DFT results

bixbyite In₂O₃ (No. 206), manganese at the indium position, charge 0, spin 2, on the In site with 6 O at a mean 2.19 Å, about C2 symmetry, nucleus: In with 6 O at 2.14 to 2.25 Å, 3.39 Å from the atom with the most spin, mean of 2 alike / PBEsol on HSE06 geometries (remark: the isotropic part lacks core polarization) / isotropic ¹¹⁵In hyperfine coupling a 27.2 MHz / axial ¹¹⁵In hyperfine coupling b (A∥ = a + 2b) 0.54 MHz